Q: What does HSE06 give for the (101) face of tetragonal BiInPd2Ti2 [I-42d, no. 122] (outermost layer Pd, subsurface TiBi, Pd and TiIn, from the bulk band edges)?
A: The valence band maximum below the vacuum level is 4.4 eV.

Task: estimate the HSE06 result for the (110) face of orthorhombic ZrCdRbF7 [Cmcm, no. 63] (outermost layer a half-occupied layer of Rb, subsurface F, from the bulk band edges).
Answer: valence band maximum below the vacuum level 9.6 eV

Task: estimate the r2SCAN result for the (211) face of tetragonal Mg3BN3 [P4/mmm, no. 123] (outermost layer a half-occupied layer of Mg, subsurface Mg and N, from the bulk band edges).
Answer: valence band maximum below the vacuum level 3.3 eV

Q: What does HSE06 give for the (11-20) face of rhombohedral Sc7NiBr12 [R-3, no. 148] (outermost layer Br, subsurface Br, Br and Sc, from the bulk band edges)?
A: The valence band maximum below the vacuum level is 4.3 eV.

Q: What does HSE06 give for the (331) face of vacancy-ordered double perovskite ZrRb2Cl6 [Fm-3m, no. 225] (outermost layer 2 Cl (out of RbCl3), subsurface RbCl (out of RbCl3) and Zr, from the bulk band edges)?
A: The valence band maximum below the vacuum level is 8.1 eV.

Task: estimate the r2SCAN result for the (001) surface of Cu2MgSiTeSe3 [Cm] (ending in half a plane of Cu over 2 Se, from the bulk band edges).
Answer: valence band maximum below the vacuum level 4.8 eV

Q: What does r2SCAN+U+rVV10 give for the (011) surface of RbTiBr3 [P-1] (ending in RbBr over 2 Br, from the bulk band edges)?
A: The valence band maximum below the vacuum level is 4.2 eV.

Q: What does r2SCAN give for the (01-1) surface of Hf7TiO16 [P-1] (ending in 2 O over 2 O and HfTiO2, from the bulk band edges)?
A: The valence band maximum below the vacuum level is 6.6 eV.

Task: estimate the HSE06 result for the (001) surface of Ag2MgGeO4 [I-4] (ending in half a plane of AgMg over 2 O, from the bulk band edges).
Answer: valence band maximum below the vacuum level 7.1 eV

Q: What does r2SCAN+U give for the (105) face of tetragonal Ni3Nd4O8 [I4/mmm, no. 139] (outermost layer O, subsurface Nd, from the bulk band edges) (remark: 4f levels left out)?
A: The valence band maximum below the vacuum level is 4.3 eV.

Q: What does HSE06 give for the (001) face of tetragonal BeCdS2 [I-42d, no. 122] (outermost layer Be (out of CdBe), subsurface 2 S, from the bulk band edges)?
A: The valence band maximum below the vacuum level is 6.7 eV.

Q: What does r2SCAN+rVV10 give for the (010) face of orthorhombic CdHgS2 [Pna2_1, no. 33] (outermost layer CdHgS2, subsurface CdHgS2, from the bulk band edges)?
A: The valence band maximum below the vacuum level is 5.8 eV.

Task: estimate the r2SCAN result for the (210) surface of rutile GeO2 [P42/mnm] (ending in O over Ge, from the bulk band edges).
Answer: valence band maximum below the vacuum level 8.2 eV

Task: estimate the HSE06 result for the (0001) surface of rhombohedral K2LiAlF6 [R-3m] (ending in half a plane of Li over KF3, from the bulk band edges).
Answer: valence band maximum below the vacuum level 7.7 eV

Q: What does r2SCAN+rVV10 give for the (210) surface of rock-salt PbSe [Fm-3m] (ending in half a plane of PbSe over PbSe, from the bulk band edges)?
A: The valence band maximum below the vacuum level is 4.5 eV.

Task: estimate the r2SCAN result for the (100) face of cubic ScLaF6 [Fm-3m, no. 225] (outermost layer F, subsurface LaScF4, from the bulk band edges).
Answer: valence band maximum below the vacuum level 10.1 eV

Task: estimate the r2SCAN result for the (01-12) face of rhombohedral CaFe2Ti2P6O24 [R3, no. 146] (outermost layer 2 O (out of CaO3), subsurface O, from the bulk band edges).
Answer: valence band maximum below the vacuum level 8.3 eV

Task: estimate the HSE06 result for the (110) face of cubic OsSr2H6 [Fm-3m, no. 225] (outermost layer 2 H, subsurface Sr2OsH2, from the bulk band edges).
Answer: valence band maximum below the vacuum level 5.0 eV

Q: What does r2SCAN give for the (010) face of orthorhombic Ca2PN3 [Cmce, no. 64] (outermost layer Ca, subsurface N, from the bulk band edges)?
A: The valence band maximum below the vacuum level is 2.4 eV.

Task: estimate the HSE06 result for the (110) surface of orthorhombic SiSe2 [Ibam] (ending in Se over Se and 2 Si, from the bulk band edges).
Answer: valence band maximum below the vacuum level 6.2 eV

Q: What does r2SCAN+rVV10 give for the (210) face of cubic TiBa4P4 [P-43n, no. 218] (outermost layer BaP (out of Ba5P), subsurface 3 Ba (out of Ba5P), BaP (out of Ba2P), BaP5, Ti, Ba5P (out of Ba5P2) and Ba2P5, from the bulk band edges)?
A: The valence band maximum below the vacuum level is 3.2 eV.

Q: What does r2SCAN give for the (010) face of orthorhombic La4O4Se2S [Amm2, no. 38] (outermost layer 2 Se (out of La4O4Se2S), subsurface La4O4Se2 (out of La4O4Se2S) and La4O4Se2S, from the bulk band edges)?
A: The valence band maximum below the vacuum level is 5.8 eV.

Q: What does HSE06 give for the (100) face of orthorhombic Cu2SrBaO4 [Amm2, no. 38] (outermost layer BaCuO2, subsurface SrCuO2, from the bulk band edges)?
A: The valence band maximum below the vacuum level is 4.0 eV.

Task: estimate the r2SCAN+rVV10 result for the (01-120) face of rhombohedral Ga4CdSb4Se [R3m, no. 160] (outermost layer CdGa4Sb4, subsurface Se, from the bulk band edges).
Answer: valence band maximum below the vacuum level 4.7 eV

Q: What does HSE06 give for the (01-11) face of trigonal Ru2PtBa6O12Cl2 [P-3m1, no. 164] (outermost layer O, subsurface Ba and BaO2Cl, from the bulk band edges)?
A: The valence band maximum below the vacuum level is 4.7 eV.

Q: What does r2SCAN+rVV10 give for the (13-3) face of monoclinic Zn3Te2Se [Cc, no. 9] (outermost layer Zn, subsurface Zn4Te4Se2, from the bulk band edges)?
A: The valence band maximum below the vacuum level is 5.5 eV.

Q: What does HSE06 give for the (31-1) face of crednerite MnCuO2 (outermost layer MnCuO2, subsurface MnCuO2, from the bulk band edges)?
A: The valence band maximum below the vacuum level is 5.2 eV.

Q: What does r2SCAN give for the (100) face of olivine-type GaYCaO4 (outermost layer GaO, subsurface 2 O, from the bulk band edges)?
A: The valence band maximum below the vacuum level is 7.0 eV.

Task: estimate the HSE06 result for the (102) face of tetragonal BeZnSi2N4 [I-4, no. 82] (outermost layer N, subsurface ZnBeSi2N3, from the bulk band edges).
Answer: valence band maximum below the vacuum level 7.3 eV

Task: estimate the r2SCAN+U result for the (1-11) face of triclinic MoMgLa2O6 [P-1, no. 2] (outermost layer 2 O, subsurface O, from the bulk band edges).
Answer: valence band maximum below the vacuum level 4.7 eV

Q: What does r2SCAN+rVV10 give for the (101) surface of HgCdSe2 [I-42d] (ending in half a plane of Se over Hg, Se and Cd, from the bulk band edges)?
A: The valence band maximum below the vacuum level is 5.9 eV.

Q: What does r2SCAN+rVV10 give for the (0001) face of trigonal Bi4As2Se3 [P-3m1, no. 164] (outermost layer Se, subsurface Bi, from the bulk band edges)?
A: The valence band maximum below the vacuum level is 5.5 eV.